With DFT-r2SCAN, we obtain for wz-GaN with a cation-site Sc concentration of 41.7% ((0001) film, biaxial strain ε = +2%, one Ga₂₈Sc₂₀N₄₈ quasirandom cell, no domain walls) (remark: not checked against measurements) an elastic constant C11 of 258 GPa, an elastic constant C12 of 128 GPa, an elastic constant C13 of 119 GPa, an elastic constant C33 of 157 GPa and an elastic constant C44 of 88 GPa. With RPBE ΔSCF on r²SCAN+rVV10 geometries, we obtain for an O atom (bonded to 3 Rh of the surface) of the adsorbed product of the step OH* → O* + H* (earlier: OH is adsorbed alone) on clean Rh(111) (adsorbate coverage of 1.01 per nm²) (remark: the product may have lower forms) a core-level O 1s binding energy (from the Fermi level, calibrated to one measured line) of 529.91 eV. With r²SCAN molecular dynamics, we obtain for the recoil ejection of H from the surface of Si(111), with one OH on each top Si atom (kick along the outward normal to the H atom, which has 1 H-O bond to the surface and lies 0.01 Å below the highest atom, 1.15 nm² cell at 0 K, one trajectory after a recoil of 5.394 eV) a kinetic energy of the H along the normal (at 1.76 fs) of 3.68 eV, a kinetic energy of the H along the normal (at 4.14 fs) of 1.12 eV, a kinetic energy of the H along the normal (at 9.08 fs) of 0.28 eV and a kinetic energy of the H along the normal (at 16.5 fs) of 0.24 eV. Calculations on the Σ51 (772)[1-10] symmetric tilt grain boundary in bcc Mo with RPBE (remark: the same calculation in r2SCAN missed its lab check) yield a grain boundary energy of 1.823 J/m². With DFT-PBEsol, we obtain for the band of the rock of CH3 bonded to Si (mixed with the antisymmetric Si-C stretch of CH3 bonded to Si; the 3rd highest in wavenumber of 3 such; 3 modes per cell) at the reacting site after the step O-H* + SiMe3Cl → O-SiMe3* + HCl on (1̄11) facet of monoclinic HfO₂ hydroxylated to 2.3 terminal and 2.3 bridging OH sites per nm² (1.3 nm² per periodic cell) (remark: such values missed their lab check in r2SCAN+rVV10; the product may have lower forms) a harmonic wavenumber (intensity-weighted mean) of 657 cm-1. With HSE06 (relaxed in HSE06), we obtain for interstitial molecular N₂ in amorphous In-Ga-Zn-O with In:Ga:Zn of 2:3:1 (vs. gas-phase N₂, Fermi level set to the CB edge, site by a void, relaxed structure for q = 0: N₂ molecule, zero metal coordination on each N) (remark: a learned potential made the glass; not checked against measurements; without dispersion; one site in one model; includes a lasting rearrangement of the glass) a formation energy (charge 0) of 1.38 eV. Calculations on (O₂)_i in low-density a-InGaZnO₄ (ρ = 5.24 g cm⁻³) (void-adjacent site where it sits as triplet O₂ in charge state 0, neither O bonded to a metal) with DFT-r2SCAN (remark: a learned potential made the glass; not checked against measurements, and a related check on crystals missed; one site in one model; includes a lasting rearrangement of the glass) yield a transition level below conduction band (0/-2) of 0.29 eV, a transition level below conduction band (0/-1) of 0.39 eV and a transition level below conduction band (-1/-2) of 0.19 eV. Calculations on the gas-phase dissociative electron attachment e⁻ + BCl2(NEt2) → BCl2⁻ + NEt2 with r²SCAN-D4//ωB97X-D3(BJ) (remark: not checked against measurements) yield a thermochemical threshold energy at 0 K of 3.85 eV. With ωB97M(2)//PBE0-D3(BJ), we obtain for the gas-phase reaction Nb(NEt2)5 + NH3 → Nb(NH2)(NEt2)4 + HNEt2 (remark: not checked against measurements) a reaction enthalpy at 298 K of -11.8 kJ/mol. Calculations on Au on Si's site in β-Si3N4 (P63/m) (charge -2, spin 1/2, about C1 symmetry, nucleus: Si with 4 N at 1.65 to 1.75 Å, 3.17 Å from the atom with the most spin) with DD-PBE0 on HSE06 geometries yield a net spin on the atom (in its Voronoi cell) of 0.006 electrons. With DFT-PBEsol, we obtain for diffusion of the Al vacancy along the Σ5 (210)[001] symmetric tilt grain boundary in CsCl-type NiAl (remark: not checked against measurements) a migration barrier (along [001]) of 0.92 eV, a migration barrier (along [1-20]) of 1.75 eV, a migration barrier in the easiest direction minus the bulk's of -0.98 eV and a migration barrier in the easiest direction minus the bulk's, plus the segregation energy of -1.26 eV. With DFT-r2SCAN, we obtain for an O atom (bonded to 2 In and 1 Ga; 3.08 Å from the defect) at an O vacancy holding two H (charge +2; as one H on metal and a hydroxyl; the missing O was bonded to 1 In and 2 Ga; nearest metals In at 1.8 Å, Ga at 1.8 Å, Ga at 2.7 Å, Ga at 2.9 Å and Ga at 3.5 Å) in a-In-Ga-O (cation ratio In:Ga = 3:1) (remark: such values missed their lab check; a learned potential made the glass) a quadrupole coupling C_Q of ¹⁷O of -2.90 MHz and a field-gradient asymmetry η of 0.44. Calculations on the reaction Mo(CO)6 → Mo(CO)5* + CO at a full inhibitor layer of benzotriazole (bound by benzotriazole + OH* → C6H4N3* + H2O; 2.1 per nm²), less one molecule per cell, on amorphous SiO2 with 4.1 OH per nm² (1.45 nm² cell) with ωB97M-V//r²SCAN+rVV10 (remark: not checked against measurements; one patch of a glass that a learned potential made; the reference layer relaxed to a lower form; the slab has a lower form) yield a transition-state energy (relative to the separated reactants) of 0.64 eV, an activation barrier (from the adsorbed state) of 1.27 eV, a shift of the transition-state energy by the inhibitor (inhibited less uninhibited surface, each at its best site) of 0.42 eV, a reaction energy (from the separated reactants to the adsorbed products) of -0.05 eV and a reaction energy (from the separated reactants to the separated products) of 0.24 eV. With DFT-HSE06, we obtain for a near-interface Ga vacancy with added H in an amorphous Al₂O₃/amorphous InGa₃Zn₂O₈ stack (2.2 Å from interface 1 on the amorphous InGa₃Zn₂O₈ side) (remark: one site in one model; not checked against measurements) a binding energy (positive if bound) relative to a free H atom (charge +2 before and after) of 5.12 eV and a binding energy (positive if bound) relative to a free H atom (Fermi level at the VBM of amorphous InGa3Zn2O8) of 5.12 eV. With RPBE//rev-vdW-DF2, we obtain for the bond-breaking step that turns adsorbed AlH₃Cl into adsorbed AlH₂Cl plus hydrogen adatom on Al/Rh-terminated RhAl(110) (remark: this method puts whole depositions too far uphill) a reaction energy (each species adsorbed separately) of -0.58 eV. With LAK on r²SCAN geometries, we obtain for an O atom (bonded to 1 In, 1 Ga and 1 Zn; 3.76 Å from the defect) at an O vacancy holding one H (charge +1; as H on metal; the missing O was bonded to 2 In, 1 Ga and 1 Zn; nearest metals In at 2.1 Å, In at 2.2 Å, Ga at 2.2 Å, Zn at 2.6 Å and Zn at 3.6 Å) in amorphous multicomponent oxide with In, Ga and Zn cations in a mole ratio of 1:3:2 (remark: such values missed their lab check; a learned potential made the glass) a quadrupole coupling C_Q of ¹⁷O of 4.83 MHz. Calculations on CaTiO₃ crystallized in a perovskite lattice ((111) film at +2% biaxial strain, space group Pc, pseudocubic axes a ≤ b ≤ c) with r²SCAN+rVV10 (remark: not checked against measurements) yield a lattice constant a of 3.833 Å, a lattice constant b of 3.833 Å, a lattice constant c of 3.855 Å, a volume per formula unit of 56.60 Å³, a mean bond angle at the anions that join octahedra of 154.4 degrees and a largest deviation of a cell angle from 90° of 1.6 degrees. With ωB97M-V/SMD//B3LYP-D4 with no outer waters, we obtain for [Pt(C₂H₇NO)(H₂O)₂]²⁺(aq) (square planar, singlet, ligand bound by 1 alcohol OH and 1 amine N, protonated at coordinated alcohol O; ligand, in any protonation state: ethanolamine) an intrinsic atomic orbital charge on Pt of 0.89 e, an intrinsic atomic orbital charge on the ethanolamine ligand of 0.64 e, a mean intrinsic atomic orbital charge per water ligand of 0.23 e and an intrinsic atomic orbital charge on the most positive H of 0.458 e. Calculations on wz-GaN with a cation-site B concentration of 4.17% ((0001) epitaxial film, biaxial strain of -2%, alloy modelled by one Ga₄₆B₂N₄₈ SQS, spatially uniform P reversal passing through hexagonal BN-like layers) with DFT-r2SCAN yield a spontaneous polarization (half the charge switched along c) of 144.0 μC/cm². With r²SCAN+rVV10//rev-vdW-DF2, we obtain for the reaction Ru(dmbd)(CO)3* → Ru(CH3C(CH2)C(CH2)CH2)(CO)3* + H* on Ru(10-15) (dmbd: 2,3-dimethylbutadiene) (remark: this method puts whole depositions too far uphill) a reaction energy (each species adsorbed separately) of -1.10 eV. With rev-vdW-DF2 on r²SCAN+rVV10 geometries, we obtain for one Mg atom adsorbed on freestanding graphene with an SW defect (remark: the same calculation in r2SCAN+rVV10 missed its lab check) a binding energy (at its deepest site, against the free atom, positive if bound) of -0.14 eV, an energy relative to the free atom (at the transition state for passing through) of 5.15 eV, an energy relative to an adatom on the pristine sheet (at its deepest site) of 0.29 eV and an energy relative to an adatom on the pristine sheet (at the transition state for passing through) of 5.31 eV. With r²SCAN+rVV10, we obtain for zinc blende Al₀.₇₅Sc₀.₂₅N doped with 12.5% Lu on the cation sites (zero stress, one Al₃₀Sc₁₂Lu₆N₄₈ special quasirandom structure (SQS)) a mean Bader charge of Al of 2.48 e, a mean Bader charge of Sc of 1.86 e, a mean Bader charge of Lu of 1.90 e and a mean Bader charge of N of -2.25 e. Calculations on V_{Cu} in copper dialuminide (I4/mcm, tetragonal) with RPBE + defect scattering theory (remark: not checked against measurements) yield a residual resistivity in the dilute limit (averaged over directions) of 2.03 μΩ cm per at.%. Calculations on 6-atom Ag cluster on the W(110) surface (energetically preferred flat adsorption geometry) with r²SCAN+rVV10 yield a shortest Ag-Ag distance within the cluster of 2.85 Å, a shortest distance to a surface W atom of 2.70 Å, a net Bader charge on the cluster of -1.14 e, a net Hirshfeld spin moment on the cluster of 0.0 μB and an adhesion energy against the free cluster frozen in this shape (positive if bound) of 11.46 eV. With r²SCAN+rVV10, we obtain for an individual W adatom on Cu(111) in the presence of 0.25 ML of coadsorbed S (remark: the added element's arrangement is assumed) a distance to the nearest S atom (at the easiest hop's saddle) of 2.21 Å, a height above the clean surface's outermost atom (at the easiest hop's saddle) of 0.25 Å, a Bader charge (at the easiest hop's saddle) of 1.14 e and a magnitude of its Hirshfeld spin moment (at the easiest hop's saddle) of 0.91 μB. With r²SCAN+rVV10 on rev-vdW-DF2 geometries, we obtain for isolated Al atom on a suspended pristine 1H-NbS₂ monolayer (remark: this method missed its lab check; noisy, as this method makes the sheet falsely magnetic) a binding energy (at its deepest site, against the free atom, positive if bound) of 3.76 eV and an energy relative to the free atom (at the transition state for passing through) of -0.60 eV. Calculations on gaseous IrO2H (name: hydridodioxoiridium) with binary-encounter-Bethe (BEB) theory on Hartree-Fock orbitals with an ωB97M-V threshold (remark: not checked against measurements; Hartree-Fock's electronic state may differ from DFT's) yield a peak total electron-impact ionization cross section of 7.24 Å² and an electron energy at the peak of the ionization cross section of 94 eV. With HSE06-D3(BJ) on r²SCAN+rVV10 geometries, we obtain for one Ne atom on free-standing monolayer 1H-WS2 with two S vacancies, one in each face and as close as they can be (at the transition state for passing through) (remark: bonds of the sheet break open; new bonds form within the sheet) a calculated gap between the filled and empty levels at Γ (in a periodic sheet of 79 atoms) of 0.82 eV. Calculations on the reaction of the HF₂⁻ anion with Si(GeH₃)₂(OH)–GeH₃ (model compound for SiGe) that cleaves the Si–Ge linkage in water (3 additional explicit water molecules, 1 M etchant, associative mechanism) with ωB97M-V/C-PCM//B3LYP-D4 (remark: this method missed its lab check; a structure keeps a stray imaginary mode) yield a Gibbs energy of the second intermediate relative to the separated reactants (with the bond broken and a new group on the center, 25 °C) of 40.4 kJ/mol. Calculations on gaseous RuMeCl (name: chloro(methyl)ruthenium) with PBE0-D3(BJ)//ωB97X-D3(BJ) (remark: not checked against measurements) yield an anion vertical detachment energy of 1.98 eV. With PBE0-D3(BJ)//ωB97X-D3(BJ), we obtain for dissociative electron capture by gaseous NbF₂Cl₂ to give NbFCl₂⁻ and atomic fluorine (remark: not checked against measurements) a thermochemical threshold energy at 0 K of 3.75 eV. Calculations on an O atom (neighbours Ga at 1.86 Å (which has 4 O), Ga at 1.88 Å (4 O), Ga at 1.94 Å (6 O)) in non-crystalline Ga₂O₃ (quenched, defect-free, sample ID 2, 1 eV broadening applied, energy calibrant: measured ZnO peak) with LAK with a full core hole on r²SCAN geometries (remark: not checked against measurements; a learned potential made the glass) yield a peak cross-section of the O K-edge absorption (1st of 4 peaks) of 1.19 Mb, a peak cross-section of the O K-edge absorption (2nd of 4 peaks) of 1.03 Mb, a peak cross-section of the O K-edge absorption (3rd of 4 peaks) of 0.35 Mb and a peak cross-section of the O K-edge absorption (4th of 4 peaks) of 0.36 Mb.